PBEsol gives a nanosheet of MoSSe (in-plane uniaxial ε = -0.75%, ⊥ shortest lattice translation) (remark: doubtful) a VBM depth below vacuum of 6.04 eV.
PBEsol predicts that spinel cadmium gallium oxide (space group Fd-3m, cubic) (biaxially strained by -1% in the (001) plane) has a volumetric mass density of 6.554 g cm⁻³, a mean nearest-neighbor separation of 2.023 Å, a shortest bond length from Ga to its first coordination sphere of 2.005 Å, a longest Ga bond length in the first coordination shell of 2.028 Å and a perpendicular strain ε_⊥ along the (001) normal of 1.538 %. Measurements on unstrained CdGa2O4 (spinel, Fd-3m) find a density of 6.62 g/cm³ (X-ray density).
PBEsol predicts that NbWRu2O8 (space group P2/m, monoclinic) (biaxially strained by +1.6% in the (100) plane) has a DOS within ~0.4 eV of E_F of 0.615 states/eV per atom.
PBE gives BaMgTa2N4 (space group I-4m2, tetragonal) (at the lattice parameters of SrMgTa2N4) a calculated bandgap energy of 0.00 eV.